When AgZnGaTe3 (space group C2221) is calculated with DFT-HSE06, the theoretical least direct gap is 1.46 eV and the theoretical band gap with spin-orbit coupling is 1.19 eV.
When Ni7PdSi8 (space group P-1) is calculated with DFT-PBEsol, the bulk modulus is 182 GPa.
We ran r²SCANh on thortveitite-type indium disilicate and found that its net moment is 0.0 μB per atom.
When LaMg₆Sn₂ intermetallic (space group P3̄m1) is calculated with DFT-r2SCAN, the density is 3.93 g/cm³, the energy above competing phases is 69 meV/atom, the cohesive energy is 2.57 eV/atom and the states at Fermi level is 0.43 per eV per atom.
We ran r²SCAN+rVV10 on Sr₃GeN₃ (space group R3̄) and found that its energy of formation is -0.9 eV per atom.
When scheelite zirconium germanate is calculated with DFT-r2SCAN, the elongation of the equilibrium shape is 1, the flatness of the equilibrium shape is 1.331, the share of the equilibrium shape on its main form of face is 35 %, the mean surface energy of the equilibrium shape is 1.41 J/m², the formation energy of a 5 nm particle is -2.684 eV per atom and the sphericity of the equilibrium shape is 0.95.
When NiIr₇ intermetallic (space group Fm3̄m) is calculated with DFT-r2SCAN, the density is 20.95 g/cm³, the energy above competing phases is 19 meV/atom, the cohesive energy is 6.80 eV/atom and the states at Fermi level is 0.74 per eV per atom.
When Sc₃AlC₃ (scandium aluminum carbide) (space group Pmma) is calculated with r²SCAN+rVV10, the bulk modulus is 105 GPa.
When Cd₄TeSe₃ (space group I4̄2m) is calculated with DFT-HSE06, the theoretical least direct gap is 1.42 eV and the theoretical band gap with spin-orbit coupling is 1.24 eV.
We ran DFT-r2SCAN on a (101) slab of CoAu₂O₅ (cobalt gold oxide) (space group C2) and found that its surface energy is 0.2 J/m².
When Ba₁₆Hf₇GeO₃₂ (space group P4/mmm) is calculated with DFT-r2SCAN, the shear modulus is 61 GPa and the Young's modulus is 155 GPa.
When Y3Si4 (space group Immm) is calculated with DFT-r2SCAN, the energy of formation is -0.8 eV per atom.
When an interstitial C atom in CuAu-ordered InGaSb₂ is calculated with r²SCAN+rVV10, against HSE06's band edges, the defect's donor level, below the conduction-band bottom is 0.07 eV and the defect's deepest level, from the nearer band edge is 0.07 eV.
We ran a search for surface states (r²SCAN) on wurtzite-derived zinc silicon nitride (remark: may differ on a face or cut of like energy) and found that its theoretical reach of empty surface states into the gap is 0.58 eV, its theoretical reach of filled surface states into the gap is 0.77 eV and its theoretical part of the gap that surface states fill is 1.34 eV.
When Tb₃Pt₄Si₄ (terbium platinum silicide) (space group Immm) is calculated with DFT-r2SCAN (remark: 4f moments left out), the net moment is 0.0 μB per atom.
When perovskite-type YRh₃B is calculated with DFT-r2SCAN, the surface energy of the lowest termination of the easiest face at the B-rich limit is 1.52 J/m².